amorphous InGaZnO4 (cooled at 3 K/ps), O atom (bonded to 2 In and 2 Zn; 4.00 Å from the defect) at an O vacancy holding two H (charge +2; as one H on metal and a hydroxyl; the missing O was bonded to 3 Ga; nearest metals Ga at 1.6 Å, Ga at 2.1 Å, Ga at 2.7 Å, Ga at 2.9 Å and In at 3.4 Å) by r2SCAN (remark: such values missed their lab check; a learned potential made the glass; includes a lasting rearrangement of the glass) -> C_Q(¹⁷O) -2.05 MHz, electric-field-gradient (EFG) asymmetry η 0.78